First-principles data

We ran r²SCAN on the (103) surface of Nb2AsO6F (Imma) (remark: perhaps lowered by a distortion) and found that its surface energy is 0.14 J/m2.

We ran r²SCAN on PuHg8 (I4/mmm) and found that its formation energy is -0.15 eV/atom.